{"formula": "Er(OH)3", "sg": "P63/m", "xc": "DFT-r2SCAN", "position of the strongest infrared absorption band [cm⁻¹]": 154, "maximum IR mode intensity [km/mol]": 1318, "infrared intensity sum [km/mol]": 3016, "maximum polar-mode LO frequency ωLO [cm⁻¹]": 3804}
{"formula": "antifluorite lithium sulfide", "xc": "DFT-r2SCAN", "position of the strongest infrared absorption band [cm⁻¹]": 333, "maximum IR mode intensity [km/mol]": 1085, "infrared intensity sum [km/mol]": 1085, "maximum polar-mode LO frequency ωLO [cm⁻¹]": 469}
{"formula": "monoclinic LaY3O6", "sg": "C2", "xc": "DFT-r2SCAN", "position of the strongest infrared absorption band [cm⁻¹]": 339, "maximum IR mode intensity [km/mol]": 1051, "infrared intensity sum [km/mol]": 8635, "maximum polar-mode LO frequency ωLO [cm⁻¹]": 603}
{"formula": "monoclinic Ga2CrMoO6", "sg": "C2/c", "xc": "r²SCAN+U and HSE06", "position of the strongest infrared absorption band [cm⁻¹]": 461, "maximum IR mode intensity [km/mol]": 1341, "infrared intensity sum [km/mol]": 6671, "maximum polar-mode LO frequency ωLO [cm⁻¹]": 779}
{"formula": "NaCuO", "sg": "I4/mmm", "xc": "DFT-r2SCAN", "position of the strongest infrared absorption band [cm⁻¹]": 605, "maximum IR mode intensity [km/mol]": 383, "infrared intensity sum [km/mol]": 616, "maximum polar-mode LO frequency ωLO [cm⁻¹]": 645}
{"formula": "monoclinic K2CrH2F8", "sg": "P2_1/c", "xc": "r²SCAN+U and HSE06", "position of the strongest infrared absorption band [cm⁻¹]": 3039, "maximum IR mode intensity [km/mol]": 2516, "infrared intensity sum [km/mol]": 7864, "maximum polar-mode LO frequency ωLO [cm⁻¹]": 3096}
{"formula": "SrCaCrNbO6", "sg": "Pc", "xc": "r²SCAN+U and HSE06", "position of the strongest infrared absorption band [cm⁻¹]": 549, "maximum IR mode intensity [km/mol]": 1656, "infrared intensity sum [km/mol]": 13428, "maximum polar-mode LO frequency ωLO [cm⁻¹]": 815}
{"formula": "orthorhombic InGaF4", "sg": "Cmcm", "xc": "DFT-r2SCAN", "position of the strongest infrared absorption band [cm⁻¹]": 529, "maximum IR mode intensity [km/mol]": 343, "infrared intensity sum [km/mol]": 1704, "maximum polar-mode LO frequency ωLO [cm⁻¹]": 597}
{"formula": "K3NiO2", "sg": "P42/mnm", "xc": "r²SCAN and HSE06", "position of the strongest infrared absorption band [cm⁻¹]": 683, "maximum IR mode intensity [km/mol]": 999, "infrared intensity sum [km/mol]": 1711, "maximum polar-mode LO frequency ωLO [cm⁻¹]": 732}
{"formula": "monoclinic CsH3PO3F", "sg": "P2_1/c", "xc": "r²SCAN+rVV10 and r²SCAN", "position of the strongest infrared absorption band [cm⁻¹]": 1990, "maximum IR mode intensity [km/mol]": 2609, "infrared intensity sum [km/mol]": 11193, "maximum polar-mode LO frequency ωLO [cm⁻¹]": 2832}
{"formula": "tetragonal La2Ni2O5", "sg": "P4_2/m", "xc": "r²SCAN+U", "position of the strongest infrared absorption band [cm⁻¹]": 378, "maximum IR mode intensity [km/mol]": 1831, "infrared intensity sum [km/mol]": 5725, "maximum polar-mode LO frequency ωLO [cm⁻¹]": 606}
{"formula": "orthorhombic Sr2MgBiSb", "sg": "Cmc2_1", "xc": "r²SCAN+rVV10 and r²SCAN", "position of the strongest infrared absorption band [cm⁻¹]": 123, "maximum IR mode intensity [km/mol]": 201, "infrared intensity sum [km/mol]": 1045, "maximum polar-mode LO frequency ωLO [cm⁻¹]": 264}
{"formula": "monoclinic WTe3O12", "sg": "P2", "xc": "DFT-r2SCAN", "position of the strongest infrared absorption band [cm⁻¹]": 413, "maximum IR mode intensity [km/mol]": 2337, "infrared intensity sum [km/mol]": 14846, "maximum polar-mode LO frequency ωLO [cm⁻¹]": 935}
{"formula": "tetragonal ErCrO4", "sg": "I4_122", "xc": "r²SCAN+U and HSE06", "position of the strongest infrared absorption band [cm⁻¹]": 771, "maximum IR mode intensity [km/mol]": 2220, "infrared intensity sum [km/mol]": 5684, "maximum polar-mode LO frequency ωLO [cm⁻¹]": 951}
{"formula": "Ca3Sn2O7", "sg": "Cmc21", "xc": "DFT-r2SCAN", "position of the strongest infrared absorption band [cm⁻¹]": 388, "maximum IR mode intensity [km/mol]": 903, "infrared intensity sum [km/mol]": 8570, "maximum polar-mode LO frequency ωLO [cm⁻¹]": 707}
{"formula": "tetragonal CuInGeSe4", "sg": "I-4", "xc": "r²SCAN+rVV10 and r²SCAN", "position of the strongest infrared absorption band [cm⁻¹]": 209, "maximum IR mode intensity [km/mol]": 326, "infrared intensity sum [km/mol]": 1011, "maximum polar-mode LO frequency ωLO [cm⁻¹]": 282}
{"formula": "monoclinic MgCdSe2", "sg": "Cm", "xc": "r²SCAN+rVV10 and r²SCAN", "position of the strongest infrared absorption band [cm⁻¹]": 286, "maximum IR mode intensity [km/mol]": 195, "infrared intensity sum [km/mol]": 877, "maximum polar-mode LO frequency ωLO [cm⁻¹]": 322}
{"formula": "SNAS (Sr3Al3NbSi2O14)", "xc": "DFT-r2SCAN", "position of the strongest infrared absorption band [cm⁻¹]": 725, "maximum IR mode intensity [km/mol]": 2523, "infrared intensity sum [km/mol]": 18069, "maximum polar-mode LO frequency ωLO [cm⁻¹]": 1049}
{"formula": "tetragonal AgZn2GaO4", "sg": "I-42m", "xc": "DFT-r2SCAN", "position of the strongest infrared absorption band [cm⁻¹]": 432, "maximum IR mode intensity [km/mol]": 1714, "infrared intensity sum [km/mol]": 4124, "maximum polar-mode LO frequency ωLO [cm⁻¹]": 664}
{"formula": "AgC12N2H8Cl", "sg": "C2", "xc": "r²SCAN+rVV10 and r²SCAN", "position of the strongest infrared absorption band [cm⁻¹]": 867, "maximum IR mode intensity [km/mol]": 191, "infrared intensity sum [km/mol]": 1296, "maximum polar-mode LO frequency ωLO [cm⁻¹]": 3163}
{"formula": "trigonal lithium tetrafluoroborate", "sg": "P3_121", "xc": "DFT-r2SCAN", "position of the strongest infrared absorption band [cm⁻¹]": 1046, "maximum IR mode intensity [km/mol]": 1142, "infrared intensity sum [km/mol]": 2388, "maximum polar-mode LO frequency ωLO [cm⁻¹]": 1162}
{"formula": "Ba3SrTa2O9", "sg": "P63/m", "xc": "DFT-r2SCAN", "position of the strongest infrared absorption band [cm⁻¹]": 647, "maximum IR mode intensity [km/mol]": 3824, "infrared intensity sum [km/mol]": 12104, "maximum polar-mode LO frequency ωLO [cm⁻¹]": 799}
{"formula": "triclinic PbBiO(PO4)", "sg": "P-1", "xc": "DFT-r2SCAN", "position of the strongest infrared absorption band [cm⁻¹]": 956, "maximum IR mode intensity [km/mol]": 1474, "infrared intensity sum [km/mol]": 7397, "maximum polar-mode LO frequency ωLO [cm⁻¹]": 1080}
{"formula": "Sn4O(PO4)2", "sg": "P21/c", "xc": "DFT-r2SCAN", "position of the strongest infrared absorption band [cm⁻¹]": 943, "maximum IR mode intensity [km/mol]": 1262, "infrared intensity sum [km/mol]": 13780, "maximum polar-mode LO frequency ωLO [cm⁻¹]": 1132}
{"formula": "monoclinic MnCl2·2H2O", "sg": "C2/m", "xc": "r²SCAN+U+rVV10 and HSE06", "position of the strongest infrared absorption band [cm⁻¹]": 3600, "maximum IR mode intensity [km/mol]": 2962, "infrared intensity sum [km/mol]": 6528, "maximum polar-mode LO frequency ωLO [cm⁻¹]": 3663}
{"formula": "α-bismuth telluride", "xc": "r²SCAN+rVV10 and r²SCAN", "position of the strongest infrared absorption band [cm⁻¹]": 65, "maximum IR mode intensity [km/mol]": 2074, "infrared intensity sum [km/mol]": 2396, "maximum polar-mode LO frequency ωLO [cm⁻¹]": 144}
{"formula": "monoclinic Ba7In2Se6F8", "sg": "C2/m", "xc": "DFT-r2SCAN", "position of the strongest infrared absorption band [cm⁻¹]": 228, "maximum IR mode intensity [km/mol]": 748, "infrared intensity sum [km/mol]": 5520, "maximum polar-mode LO frequency ωLO [cm⁻¹]": 315}
{"formula": "CsNa2Be6(BO3)5", "sg": "C2", "xc": "DFT-r2SCAN", "position of the strongest infrared absorption band [cm⁻¹]": 1308, "maximum IR mode intensity [km/mol]": 2454, "infrared intensity sum [km/mol]": 22758, "maximum polar-mode LO frequency ωLO [cm⁻¹]": 1479}
{"formula": "monoclinic CoSF", "sg": "P2/m", "xc": "r²SCAN and HSE06", "position of the strongest infrared absorption band [cm⁻¹]": 306, "maximum IR mode intensity [km/mol]": 156, "infrared intensity sum [km/mol]": 402, "maximum polar-mode LO frequency ωLO [cm⁻¹]": 388}
{"formula": "trigonal SrRhTeO6", "sg": "P312", "xc": "r²SCAN and HSE06", "position of the strongest infrared absorption band [cm⁻¹]": 474, "maximum IR mode intensity [km/mol]": 2946, "infrared intensity sum [km/mol]": 5363, "maximum polar-mode LO frequency ωLO [cm⁻¹]": 696}
{"formula": "x-dicalcium silicate", "xc": "DFT-r2SCAN", "position of the strongest infrared absorption band [cm⁻¹]": 901, "maximum IR mode intensity [km/mol]": 585, "infrared intensity sum [km/mol]": 4322, "maximum polar-mode LO frequency ωLO [cm⁻¹]": 1021}
{"formula": "orthorhombic Ba5Te4Se", "sg": "Immm", "xc": "r²SCAN+rVV10 and r²SCAN", "position of the strongest infrared absorption band [cm⁻¹]": 100, "maximum IR mode intensity [km/mol]": 454, "infrared intensity sum [km/mol]": 1512, "maximum polar-mode LO frequency ωLO [cm⁻¹]": 150}